We ran HSE06 on P vacancy near the interface of coherently strained In0.5Ga0.5P on GaAs(001) (3.5 Å into In0.5Ga0.5P from interface 1, local environment 2 Ga + 2 In) (remark: one site in one model; this method missed its lab check; includes rebonding) and found that its vertical charge transition level above the GaAs VBM (charge 0 → -1) is 1.40 eV, its relaxation energy after the vertical transition from charge 0 to -1 is 0.55 eV, its vertical charge transition level above the GaAs VBM (charge -1 → 0) is 0.21 eV, its relaxation energy after the vertical transition from charge -1 to 0 is 0.63 eV and its offset ΔQ of the potential energy minima in the configuration coordinate diagram, 0/-1 is 11.3 amu^½ Å.
When an As vacancy near the pseudomorphic Al0.25Ga0.75As/GaAs(001) interface (distance from interface 1 into GaAs = 0.7 Å, 4 bonds to Ga) is calculated with HSE06 (remark: one site in one model; a metastable level; this method missed its lab check; includes rebonding), the vertical charge transition level above the GaAs VBM (charge 0 → -1) is 1.11 eV, the relaxation energy after the vertical transition from charge 0 to -1 is 0.52 eV, the vertical charge transition level above the GaAs VBM (charge -1 → 0) is 0.11 eV, the relaxation energy after the vertical transition from charge -1 to 0 is 0.49 eV and the offset ΔQ of the potential energy minima in the configuration coordinate diagram, 0/-1 is 11.7 amu^½ Å.
When a Ga vacancy near the interface between HfO2 and GaAs(110) (d = 7.1 Å from interface 2 into GaAs, bottom (110) face of GaAs facing HfO2, 4-fold As coordination) is calculated with HSE06 (remark: one site in one model; one charge is only metastable; the defect moves or rebonds away from this site; this method missed its lab check; includes rebonding), the vertical charge transition level above the GaAs VBM (charge +2 → +1) is 0.64 eV, the relaxation energy after the vertical transition from charge +2 to +1 is 0.89 eV and the offset ΔQ of the potential energy minima in the configuration coordinate diagram, +2/+1 is 29.7 amu^½ Å.
When an As vacancy close to the interface between Al2O3 and the As-terminated GaAs(001) surface (3.6 Å into the GaAs from interface 1, the upper As-terminated (001) face of GaAs against Al2O3, at a site bonded to 4 Ga) is calculated with HSE06 (remark: one site in one model; a metastable level; this method missed its lab check; includes rebonding), the vertical charge transition level above the GaAs VBM (charge +3 → +2) is 0.66 eV, the relaxation energy after the vertical transition from charge +3 to +2 is 0.43 eV, the vertical charge transition level above the GaAs VBM (charge +2 → +3) is -0.28 eV, the relaxation energy after the vertical transition from charge +2 to +3 is 0.51 eV and the offset ΔQ of the potential energy minima in the configuration coordinate diagram, +3/+2 is 8.0 amu^½ Å.